formula & method & r(As-N), leaving ligand, reactant geometry [angstrom] & cumulative Wiberg-Mayer bond order of the leaving ligand to the remaining fragment & inverse compliance constant of the breaking bond [N/m] & Q_Bader(L), L = leaving ligand, reactant geometry [e] & vertical electronic dissociation energy (unrelaxed fragments) [kJ/mol] \\
\hline
gas-phase reaction AsMe2(NiPr2) → AsMe2 + NiPr2 & PBE0-D3(BJ) & 1.842 & 0.91 & 296 & -0.50 & 251 \\